First-principles data

When an interstitial Mo atom in Al3GaP4 (#215) (alloy with ordered site occupancies) is calculated with HSE06 (remark: a lower state may be missing; a further charge may be stable; this method missed its lab check), the most positive thermodynamically stable charge state is 2 e and the lowest stable charge state q is 0.00 e.
When silicon(IV) oxide (SiO2) (#92) (α-cristobalite, uniaxial tension along [001], other stresses relaxed) is calculated with r2SCAN (remark: past the first instability in r2SCAN), the separation of the silicon–oxygen neighbours most extended by the load at 16.2% applied tensile strain is 1.615 Å, the separation of the silicon–oxygen neighbours most extended by the load at 17.5% applied tensile strain is 1.617 Å, the separation of the silicon–oxygen neighbours most extended by the load at 20% applied tensile strain is 1.621 Å, the separation of the silicon–oxygen neighbours most extended by the load at 22.5% applied tensile strain is 1.627 Å, the separation of the silicon–oxygen neighbours most extended by the load at 25% applied tensile strain is 1.633 Å and the separation of the silicon–oxygen neighbours most extended by the load at 27.5% applied tensile strain is 1.640 Å.
We ran r2SCAN+rVV10 on a substrate-free HfO2 film with a thickness of 6 cation layers, cut parallel to the (100) plane of the polar Pca21 crystal (polar axis along c, 2 NH3 adsorbed on each surface per 25 Å² cell) (remark: not checked against measurements; it may have no barrier to the lower form; only metastable) and found that its average Bader charge of surface NH3 bonded to 1 cation is 0.02 e.
We ran rev-vdW-DF2//r2SCAN+rVV10 on the reaction Cu(CO)2* + Cl* → Cu vacancy + CuCl(CO)2(g) at a top Cu atom (originally bonded to 3 Cl) on (110) facet of CuCl (periodic surface cell, 1.60 nm² in area) (remark: not checked against measurements; a state may be metastable; the whole slab distorted, so it may not be the real surface) and found that its E_des of the etch product is 1.45 eV.
When the ligand redistribution SiH2F2(g) + BH3(g) → SiH3F(g) + BH2F(g) is calculated with transition-state theory with Eckart tunneling on ωB97M-V//ωB97X-D3(BJ) (remark: not checked against measurements), the log10 k_HPL at 100 °C (k in cm³/molecule/s) is -20.2, the log10 k_HPL at 200 °C (k in cm³/molecule/s) is -18.7, the log10 k_HPL at 300 °C (k in cm³/molecule/s) is -17.7 and the log10 k_HPL at 400 °C (k in cm³/molecule/s) is -17.0.
When Br transfer from adsorbed SiBr2CH3 to the Si/Ti-terminated C54-TiSi2(131) surface (unit cell with a < b < c) to give SiBrCH3* and Br* is calculated with harmonic transition-state theory on optB88-vdW//rev-vdW-DF2 (remark: the same calculation in rev-vdW-DF2 missed its lab check on barriers), the 200 °C forward rate constant, log10(k/s⁻¹) is 12.5, the 300 °C forward rate constant, log10(k/s⁻¹) is 12.5, the 400 °C forward rate constant, log10(k/s⁻¹) is 12.5 and the log10 of the reverse rate constant in s⁻¹ at 300 °C, per site at unit coverages is 9.0.
When the etch step (*Ge)(*GeH)2GeH → the surface without it + GeH2(g) (GeH2 leaving, with its neighbour's H) on H-terminated Ge(110) (one H per surface Ge atom) (simulation box with 1.36 nm² in-plane area) is calculated with rev-vdW-DF2//r2SCAN+rVV10 (remark: r2SCAN+rVV10 missed its lab check on barriers; for the first to leave a perfect terrace; the products lie above the transition state; the saddle covers only part of the step), the reaction barrier is 2.28 eV and the max(E_later − E_earlier) over all pairs of states on the reaction pathway, desorption included is 3.90 eV.
We ran HSE06 on a Mg–O defect pair (Mg_Si–O_C) in 4H-carborundum (lowest-energy configuration for each charge state) (remark: not checked against measurements) and found that its min eig(Pij), elastic dipole tensor, q = -1, EF − E_VBM = 0 (positive for expansion) is 5.5 eV, its second-largest principal value of the elastic dipole tensor Pij at q = -1 with the Fermi level at the valence band edge (positive sign for expansion) is 8.4 eV and its largest principal value of the elastic dipole tensor in charge state -1 with the Fermi level at the VBM (positive for lattice expansion) is 17.5 eV.
We ran r2SCAN on Ir on the Al site at the coincidence interface between IrAl(110) and O-terminated α-quartz SiO2(0001) (antisite at an Al site, 0.8 Å from the interface plane, 1.27 nm² of interface per antisite, matching 10:6 surface unit cells, rotated 0°, SiO2 at 1.4% and -0.6% strain) (remark: not checked against measurements; an idealized interface, with no sites tried inside the SiO2; the partner has distorted; the host has moments that may be an artifact) and found that its solute segregation energy, referenced to a substitutional site in bulk IrAl (negative values favour segregation) is -0.57 eV.
We ran r2SCAN on an interstitial Pt atom in dipalladium silicide (Pd2Si) (#189) (remark: not checked against measurements; it pushes an atom of Pd off its site) and found that its heat of solution of Pt from bulk platinum is 0.10 eV.
When a Zn atom (with a share of the trapped electrons; neighbours O at 1.97, 2.05 and 2.08 Å; nearest metal Ga at 2.48 Å; 2.02 Å from the defect) at an O vacancy (charge 0; the missing O was bonded to 2 Ga and 2 Zn; nearest metals Ga at 1.3 Å, Zn at 1.8 Å, Zn at 2.0 Å, Ga at 2.4 Å and Ga at 3.2 Å) in amorphous In-Ga-Zn oxide (In:Ga:Zn = 1:2:1) is calculated with r2SCAN (remark: a learned potential made the glass; includes a lasting rearrangement of the glass), the increase in s-electron count within the atomic sphere relative to the same atom without the defect is 0.06.
We ran harmonic transition-state theory on RPBE//rev-vdW-DF2 on the reaction Co(EtCp)* → Co* + (EtCp)* on Co/Si-terminated CoSi2(110) and found that its 200 °C forward rate constant, log10(k/s⁻¹) is 7.3, its 300 °C forward rate constant, log10(k/s⁻¹) is 8.3, its 400 °C forward rate constant, log10(k/s⁻¹) is 9.1 and its log10 of the reverse rate constant in s⁻¹ at 300 °C, per site at unit coverages is 7.2.